Computed values

Q: What does r2SCAN ΔSCF on r2SCAN+rVV10 geometries give for a surface O atom (bonded to 2 Hf, and to C of the adsorbate; 0.1 Å above the adsorbate-free surface's top heavy atom) beside intact adsorbed hexafluorobutadiene on bare monoclinic HfO2(-111) (coverage 0.76 per nm²) (remark: its lab check passed, but had no case like this; at best metastable, as a reacted form is lower)?
A: The E_B(O 1s) (adsorbate-free surface E_vac = 0, calibrated to one experimental line) is 537.56 eV, the XPS chemical shift of O 1s from the substrate component is 2.07 eV, the O 1s initial-state shift vs. the substrate line is 1.06 eV and the O 1s core-level shift from the substrate line (final-state part only) is 1.01 eV.

Q: What does r2SCAN ΔSCF on r2SCAN+rVV10 geometries give for an O atom (in CH4GaO; bonded to H and Ga, and to Ga of the surface; accepting an H bond from O) of the adsorbed product of the step O-GaMe2* + H2O → O-GaMe(OH)* + CH4 (earlier: GaMe3 binds at O-H and loses Me as CH4) on β-phase Ga2O3 (010) facet with a hydroxyl layer of 5.8 terminally bound and 5.8 bridge-bonded OH per nm² (adsorption density 0.73 nm⁻²) (remark: its lab check passed, but had no case like this; the product may have lower forms)?
A: The E_B(O 1s) (adsorbate-free surface E_vac = 0, calibrated to one experimental line) is 537.29 eV, the XPS chemical shift of O 1s from the substrate component is 1.55 eV, the O 1s initial-state shift vs. the substrate line is 0.64 eV and the O 1s core-level shift from the substrate line (final-state part only) is 0.91 eV.

Task: estimate the r2SCAN ΔSCF on r2SCAN+rVV10 geometries result for an O atom (bonded to C; 4.7 Å above the adsorbate-free surface's top heavy atom) of intact adsorbed Mo(CO)6 on hydroxylated wurtzite ZnO(0001), with 5.6 bridging OH per nm² (coverage 0.92 per nm²) (remark: its lab check passed, but had no case like this; the slab has an unscreened polarization field; the slab's own field lowers the top's lines by roughly 0.2 eV against the substrate's; a bond of the surface opens).
Answer: E_B(O 1s) (adsorbate-free surface E_vac = 0, calibrated to one experimental line) 535.78 eV, XPS chemical shift of O 1s from the substrate component 2.50 eV and O 1s initial-state shift vs. the substrate line 1.80 eV

Task: estimate the PBEsol ΔSCF on r2SCAN+rVV10 geometries result for a surface O atom (bonded to 2 Ti, and to Si of the adsorbate; 0.1 Å above the adsorbate-free surface's top heavy atom) beside the adsorbed product of the step SiH3(NiPr2) → SiH3* + NiPr2* on bare (110) surface of rutile TiO2 (adsorption density 0.87 nm⁻²) (remark: its lab check passed, but had no case like this; the product may have lower forms).
Answer: E_B(O 1s) (adsorbate-free surface E_vac = 0, calibrated to one experimental line) 536.81 eV and XPS chemical shift of O 1s from the substrate component 0.69 eV

Task: estimate the HSE06 ΔSCF on r2SCAN+rVV10 geometries result for an O atom (in C3H11AlNO3; bonded to 2 O) of the adsorbed product of the step O-AlH2(NMe3)* + O3 → O-AlH(NMe3)(OOOH)* (earlier: AlH3(NMe3) binds at O-H and loses H as H2) on α-cristobalite SiO2(101) surface with 4.9 single silanol groups per nm² (adsorption density 0.61 nm⁻²) (remark: its lab check passed, but had no case like this; the product may have lower forms; less sure, as electrons probably drifted into a level that the hole pulls down).
Answer: E_B(O 1s) (adsorbate-free surface E_vac = 0, calibrated to one experimental line) 541.82 eV and XPS chemical shift of O 1s from the substrate component 3.87 eV

Task: estimate the PBEsol ΔSCF on r2SCAN+rVV10 geometries result for an O atom (in C5O5W; bonded to C; 5.1 Å above the adsorbate-free surface's top heavy atom) of reacted W(CO)6 (split into C5O5W (on Ge) and CO (on Ge)) on adsorbate-free Ge(100) with buckled Ge-Ge dimers in a p(2×2) arrangement (adsorption density 0.78 nm⁻²) (remark: its lab check passed, but had no case like this; other products may be lower; less sure, as electrons probably drifted into a level that the hole pulls down).
Answer: E_B(O 1s) (adsorbate-free surface E_vac = 0, calibrated to one experimental line) 537.16 eV

Task: estimate the r2SCAN ΔSCF on r2SCAN+rVV10 geometries result for a surface O atom (bonded to 3 Zr, and to Hf of the adsorbate; 0.3 Å below the adsorbate-free surface's top heavy atom) beside intact adsorbed HfI4 on bare, unpassivated (-111) surface of the monoclinic polymorph of ZrO2 (adsorption density 0.75 nm⁻²) (remark: its lab check passed, but had no case like this).
Answer: E_B(O 1s) (adsorbate-free surface E_vac = 0, calibrated to one experimental line) 535.21 eV, XPS chemical shift of O 1s from the substrate component 0.07 eV, O 1s initial-state shift vs. the substrate line 0.12 eV and O 1s core-level shift from the substrate line (final-state part only) -0.05 eV

Q: What does r2SCAN ΔSCF on r2SCAN+rVV10 geometries give for an O atom (bonded to H and C; donating an H bond to O) of intact adsorbed acetylacetone (enol) on hydroxylated α-Al2O3(1-102), with 4.1 terminal OH and 4.1 bridging OH per nm² (coverage 0.82 per nm²) (remark: at best metastable, as a reacted form is lower)?
A: The E_B(O 1s) (adsorbate-free surface E_vac = 0, calibrated to one experimental line) is 538.26 eV, the XPS chemical shift of O 1s from the substrate component is 2.44 eV, the O 1s initial-state shift vs. the substrate line is 2.21 eV and the O 1s core-level shift from the substrate line (final-state part only) is 0.23 eV.

Task: estimate the PBEsol ΔSCF on r2SCAN+rVV10 geometries result for a surface O atom (bonded to 2 Ta; 1.9 Å below the adsorbate-free surface's top heavy atom) beside the adsorbed product of the step O-H* + O-AlMe(OiPr)* → (O)2Al(OiPr)* + CH4 (earlier: AlMe2(OiPr) monomer binds at O-H and loses Me as CH4) on amorphous Ta2O5 with 4.7 OH per nm² (coverage 0.79 per nm²) (remark: its lab check passed, but had no case like this; one small patch, and a learned potential made the glass; the surface is metastable, as it has a lower form; the product may have lower forms).
Answer: E_B(O 1s) (adsorbate-free surface E_vac = 0, calibrated to one experimental line) 534.79 eV and XPS chemical shift of O 1s from the substrate component -0.55 eV

Task: estimate the r2SCAN ΔSCF on r2SCAN+rVV10 geometries result for a surface O atom (bonded to 3 Mo, and to Si of the adsorbate; 0.2 Å above the adsorbate-free surface's top heavy atom) beside the adsorbed product of the step SiH3(NiPr2) → SiH3* + NiPr2* on Mo(110) with half a monolayer of O adsorbed at three-fold hollows in a (2×1) pattern (adsorption density 0.89 nm⁻²) (remark: its lab check passed, but had no case like this; the product may have lower forms).
Answer: E_B(O 1s) (E_F = 0, calibrated to one experimental line) 531.70 eV